Within r²SCAN molecular dynamics, the recoil ejection of HfF from the surface of HfO2(-111) in its monoclinic phase, terminated by 2.3 terminal and 2.3 bridging OH per square nanometre, with OH then replaced by F at a density of 3.1 per square nanometre (outward-normal kick to the whole HfF group incl. shared ligands, 6 Hf-O and 1 F-Hf bonds to the surface, Hf 2.66 Å below the highest atom, 1.31 nm² cell, 0 K, one trajectory, 22.49 eV recoil, departing fragment = kicked atoms plus ligands that stayed on them, minus any that broke away) (remark: may be off, as the trajectory didn't conserve energy well) is found to have a greatest force pulling the departing fragment back of 6.44 eV/Å and a rise of the departing fragment at the greatest force of 0.87 Å.